[DFT (r2SCAN)] Ta₄N₅ (I4/m), Sc substitutional on Ta (ScTa) (remark: not checked against measurements): solution energy (against bulk Sc and bulk Ta) = -2.10 eV
[r²SCAN+rVV10] hydroxylated (001) face of monoclinic-phase HfO₂ bearing 7.6 bridging OH groups per square nanometer, F atom (bonded to 2 Hf of the surface) of reacted XeF2 (split into Xe (with no bond to the surface) and 2 × F (on Hf)), adsorbate coverage of 0.95 per nm² (remark: other products may be lower): shortest bond length F-Hf (to the surface) = 1.99 Å, longest bond length F-Hf (to the surface) = 2.16 Å, height above the adsorbate-free surface's top heavy atom = -0.2 Å
[PBEsol (partly with r²SCAN force constants) + T-matrix and Boltzmann transport] ZnO, N substitutional on O (NO), q = +1, 2 unpaired e⁻, directional avg., excl. free-carrier scattering (remark: the same calculation in r2SCAN missed its lab check on dopants that give free carriers; the defect's scattering is probably a little low; leaves out scattering by the defect's spin or reorientation; from a small supercell, whose images affect the defect strongly; sensitive to a small gap between the defect's levels): lattice thermal conductivity at 300 K (1e17 defects/cm³) = 46.4 W/(m K), lattice thermal conductivity at 300 K (1e18 defects/cm³) = 46.2 W/(m K), lattice thermal conductivity at 300 K (1e19 defects/cm³) = 44.5 W/(m K), lattice thermal conductivity at 300 K (1e20 defects/cm³) = 34.6 W/(m K), lattice thermal conductivity at 300 K (1e21 defects/cm³) = 15.9 W/(m K)
[DD-PBE0 on HSE06 geometries] AlN, Si–Zn complex (SiAl–ZnAl), charge +1, spin 1/2, about C1 symmetry, nucleus: N with 3 Al at 1.90 to 1.91 Å and 1 Zn at 2.22 Å, with the most spin: isotropic ¹⁴N hyperfine coupling a = 17.1 MHz, axial ¹⁴N hyperfine coupling b (A∥ = a + 2b) = 29.4 MHz, quadrupole coupling eQVzz/h of ¹⁴N = 5.36 MHz, net spin on the atom (in its Voronoi cell) = 0.614 electrons
[HSE06 on r²SCAN geometries] amorphous ZnSnO₃ with one added K atom, q = +1 e, averaged over the simulation cells (remark: not checked against measurements; a learned potential made the glass): barrier to migrate 10 Å from its lowest site = 2.65 eV
[rev-vdW-DF2] cyclo[CH2CH2CH2CHCHCH] adsorbed on Si/Ti-terminated C54-TiSi2(131) (axes a < b < c): net Bader charge on the adsorbate = -0.69 e, work function change on adsorption (one adsorbate per 1.11 nm²) = -0.60 eV, highest harmonic wavenumber of the adsorbate = 3036 cm-1
[DFT (r2SCAN)] RuSi (Pm3̄m), vacancy-mediated migration of Au, occupying the Ru lattice site, associated with a missing Ru atom (remark: not checked against measurements; an upper bound; activation energies built on it missed their lab check): migration barrier (in all three dimensions) = 3.98 eV, top of the highest hop in which the guest moves (above the lowest guest-vacancy pair) = 2.05 eV
[r²SCAN+rVV10] (101) surface of α-cristobalite SiO₂ with 4.9 Q³ silanols/nm², band of the symmetric Si-C stretch of CH3 bonded to Si (mixed with the symmetric Si-O stretch of O bonded to two Si; motion of the slab's own bonds; one mode per cell) at the reacting site after the step O-H* + SiMe3Cl → O-SiMe2Cl* + CH4, supercell cross-section 1.6 nm² (remark: not checked against measurements; the product may have lower forms; less sure, as it couples to atoms that were held): infrared intensity (per cell, field normal to the surface) = 2.9 km/mol
[r²SCAN+rVV10//rev-vdW-DF2] reaction Al(EtCp)I2* → AlI2* + (EtCp)* on Al-terminated Ni2Al3(10-11) (remark: the same calculation in rev-vdW-DF2 missed its lab check): energy of the transition state relative to the gas-phase reactant = -2.47 eV
[DFT (r2SCAN)] amorphous In-Zn oxide (In:Zn = 1:2), Zn atom (bonded to 4 O; 3.42 Å from the defect) at interstitial H (charge -1; as H on metal; nearest metals Zn at 1.6 Å, Zn at 1.9 Å, In at 2.2 Å, Zn at 3.0 Å and In at 3.4 Å) (remark: not checked against measurements; a learned potential made the glass; usually not the lowest form at this charge; without the cell's charged background, about 0.2 eV higher per unit of positive charge; with the core hole its sign may differ): initial-state Zn 1s binding-energy shift (relative to its element's mean in the defect-free film) = 0.10 eV, initial-state Zn 1s binding-energy shift (relative to the same atom without the defect) = 0.08 eV
[optB88-vdW//rev-vdW-DF2] HCHO(ads) → CH₂(ads) + O(ads) on chd-precovered (1.9 nm⁻²) Ru(0001), 1.59 nm² cell, chd: 1,3-cyclohexadiene (remark: the same calculation in rev-vdW-DF2 missed its lab check on clean surfaces' barriers; the clean surface's cell may differ in width): energy of the transition state less that on the clean surface, both relative to the gas = 0.03 eV
[r²SCAN with half a core hole] amorphous In-Zn oxide (In:Zn = 1:5), O atom (of a hydroxyl; neighbours Zn at 1.99 Å (which has 4 O), Zn at 2.04 Å (4 O), Zn at 2.07 Å (5 O); H at 0.999 Å; 1.0 Å from the defect) at interstitial H (charge +1; as a hydroxyl; nearest metals Zn at 2.3 Å, Zn at 2.4 Å, Zn at 2.6 Å, Zn at 2.7 Å and Zn at 2.8 Å), 1 eV broadening, energy scale calibrated to ZnO's measured peak (remark: such values missed their lab check; a learned potential made the glass; includes a lasting rearrangement of the glass): onset of the O K-edge absorption (where the cross-section reaches 0.25 Mb) = 533.61 eV, centroid of the O K-edge absorption (over 528 to 548 eV) = 540.61 eV, peak energy of the O K-edge absorption (1st of 3 peaks) = 536.1 eV, peak energy of the O K-edge absorption (2nd of 3 peaks) = 538.7 eV, peak energy of the O K-edge absorption (3rd of 3 peaks) = 540.8 eV